First-principles data

ωB97M-V//ωB97X-D3(BJ) predicts that the gas-phase ion-pair formation e⁻ + ScPhCl2 → ScPhCl⁺ + Cl⁻ + e⁻ (remark: not checked against measurements) has an Eth (thermochemical, 0 K) of 7.80 eV.
B2GP-PLYP-D3(BJ)//ωB97X-D3(BJ) gives the gas-phase dissociative ionization e⁻ + ScCp2Br → ScCpBr + Cp⁺ + 2 e⁻ (remark: not checked against measurements) an Eth (thermochemical, 0 K) of 12.62 eV.
PBE0-D3(BJ)//ωB97X-D3(BJ) predicts that ligand-anion loss from Pt(OH)(Me-amd) by dissociative electron attachment in the gas phase, forming Me-amd⁻ and neutral Pt(OH) (Me-amd: N,N'-dimethylacetamidinato) (remark: not checked against measurements) has an Eth (thermochemical, 0 K) of 2.27 eV.
ωB97M-V//ωB97X-D3(BJ) gives the gas-phase dissociative ionization e⁻ + Cr(CO)4(CNMe) → Cr(CO)3(CNMe) + CO⁺ + 2 e⁻ (CNMe: methyl isocyanide) an Eth (thermochemical, 0 K) of 15.75 eV.
B2GP-PLYP-D3(BJ)//ωB97X-D3(BJ) predicts that the gas-phase dissociative ionization e⁻ + LaH(tBu)2 → LaH(tBu) + tBu⁺ + 2 e⁻ (remark: not checked against measurements) has an Eth (thermochemical, 0 K) of 9.19 eV.
ωB97M-V//ωB97X-D3(BJ) predicts that the gas-phase dissociative ionization e⁻ + NiMe2(tmeda) → NiMe2⁺ + tmeda + 2 e⁻ (tmeda: tetramethylethylenediamine) (remark: not checked against measurements) has an Eth (thermochemical, 0 K) of 9.43 eV.
r2SCAN-D4//ωB97X-D3(BJ) predicts that the gas-phase dissociative ionization e⁻ + AlCl2(iPr-amd) → AlCl2 + iPr-amd⁺ (rearranged) + 2 e⁻ (iPr-amd: N,N'-diisopropylacetamidinato) (remark: not checked against measurements) has an Eth (thermochemical, 0 K) of 10.87 eV.
B2GP-PLYP-D3(BJ)//ωB97X-D3(BJ) gives the gas-phase dissociative electron attachment e⁻ + CrO2(OH)(OiPr) → CrO(OH)(OiPr) + O⁻ (remark: not checked against measurements; the double hybrid and the other functionals disagree; spin-contaminated) an Eth (thermochemical, 0 K) of 4.81 eV.
CCSD(T)//ωB97X-D3(BJ) gives the gas-phase ion-pair formation e⁻ + SiCl(OMe)3 → SiCl(OMe)2⁻ + OCH3⁺ (rearranged) + e⁻ (remark: not checked against measurements) an Eth (thermochemical, 0 K) of 10.43 eV.
PBE0-D3(BJ)//ωB97X-D3(BJ) gives the gas-phase dissociative ionization e⁻ + Hf(OMe)3(OSiMe3) → Hf(OMe)3⁺ + OSiMe3 + 2 e⁻ (remark: not checked against measurements) an Eth (thermochemical, 0 K) of 11.75 eV.
ωB97M-V//ωB97X-D3(BJ) predicts that the gas-phase dissociative ionization e⁻ + AsH(NEt2)2 → AsH(NEt2) + NEt2⁺ (rearranged) + 2 e⁻ (remark: not checked against measurements) has an Eth (thermochemical, 0 K) of 7.31 eV.
CCSD(T)//ωB97X-D3(BJ) predicts that the gas-phase ion-pair formation e⁻ + InMe2(SiCl3) → InMe(SiCl3)⁺ + CH3⁻ + e⁻ (remark: not checked against measurements) has an Eth (thermochemical, 0 K) of 8.97 eV.
ωB97M-V//ωB97X-D3(BJ) predicts that the gas-phase dissociative electron attachment e⁻ + Y(iPr)Cl2 → Y(iPr)Cl⁻ (rearranged) + Cl (remark: not checked against measurements) has an Eth (thermochemical, 0 K) of 4.44 eV.
r2SCAN-D4//ωB97X-D3(BJ) gives the gas-phase dissociative electron attachment e⁻ + Mg(NHMe)(NEtMe) → Mg(NHMe) + NEtMe⁻ (remark: not checked against measurements) an Eth (thermochemical, 0 K) of 2.16 eV.
B2GP-PLYP-D3(BJ)//ωB97X-D3(BJ) gives the gas-phase dissociative ionization e⁻ + W(NtBu)(NMe2)2 → W(NtBu)(NMe2) + NMe2⁺ (rearranged) + 2 e⁻ (remark: not checked against measurements; a ground state's spin is unsure) an Eth (thermochemical, 0 K) of 10.12 eV.
CCSD(T)//ωB97X-D3(BJ) predicts that the gas-phase dissociative ionization e⁻ + SnCl2(PMe3) → SnCl(PMe3)⁺ + Cl + 2 e⁻ (remark: not checked against measurements) has an Eth (thermochemical, 0 K) of 9.94 eV.